First-principles data

Crystal	Space group	Theory	Remark	Result
InGaAlN3	P21, No. 4	r2SCAN	-	shortest interatomic distance 1.887 Å
K4ZnAsP	R3m, No. 160	r²SCAN+D3(BJ)	doubtful: it includes the strain energy of another functional's geometry	E_f -0.56 eV/atom